Computed values

## HF adsorbed on bare Cu(100), coverage 0.99 per nm², intact
vdW-DF2 results
remark: the same calculation in r2SCAN+rVV10 missed its lab check
adsorption energy (negative if bound): -0.16 eV

## hexagonal GaN, nearest-neighbor F_N–F_N pair, charge +2, C1 symmetry, local vibrational mode: the 2nd highest of 2, in a phonon gap
r²SCAN results
remark: its lab check passed, but had no case like this
harmonic wavenumber: 352 cm-1

## a-SiBCN containing 8 at.% H (Si₂₈B₂₄N₅₄C₈H₁₀ cell), one He atom, at one cell's bottleneck, in a ring of 8 Si, 3 B and 11 N atoms, centred 1.95 Å from the nearest atom of the undisturbed glass, closest contact He to H 1.99 Å
r2SCAN+rVV10 results
remark: the glass is a bond-switching model
length of the hop over the barrier: 5.5 Å
largest net move of an atom of the glass in the hop over the barrier: 0.0 Å
barrier of that single hop from its shallower side (at coarser settings): 0.25 eV
barrier of that single hop from its deeper side (at coarser settings): 0.29 eV

## Ta–Ir pair (neutral atoms, isolated), lowest electronic state found, relative to the separate atoms
scalar-relativistic Hartree-Fock results
remark: not checked against measurements; lacks spin-orbit coupling, which matters here
interaction energy (1.8 Å apart): 3.565 eV
interaction energy (2 Å apart): 0.783 eV

## Mo(CH3NCH2)(N(CH3)2)3 adsorbed on Mo(110) precovered with 14.3 Si per nm², 1.75 nm² cell
optB88-vdW//rev-vdW-DF2 results
remark: the same calculation in rev-vdW-DF2 missed its lab check on clean surfaces; an adsorbed state may be short-lived
formation energy (against Mo(s), CH4(g), NH3(g) and H2(g)): 6.33 eV
change in adsorption energy from the clean surface (positive if weaker): 1.88 eV

## gas-phase dissociative electron attachment e⁻ + B(CH2tBu)Cl2 → BCl2⁻ + CH2tBu
ωB97M-V//ωB97X-D3(BJ) results
remark: not checked against measurements
thermochemical threshold energy at 0 K: 3.06 eV

## aqueous conversion of [FeF(OH)(H2O)4] (octahedral, quintet) to [FeF(OH)(H2O)3] (square pyramidal, quintet), balanced by liquid water
ωB97M-V/SMD//B3LYP-D4 with 12 explicit outer waters and a learned potential's vibrations results
remark: not checked against measurements; unsure by about 10 kJ/mol
standard Gibbs energy change at 25 °C: 21.0 kJ/mol

## α-Al2O3 (R-3c), interstitial Cu, charge +3, spin 1, about S6 symmetry, nucleus: Al with 6 O at 1.80 to 2.11 Å, 2.85 Å from the atom with the most spin, mean of 6 alike
DD-PBE0 on HSE06 geometries results
quadrupole coupling eQVzz/h of ²⁷Al: -3.05 MHz
net spin on the atom (in its Voronoi cell): -0.002 electrons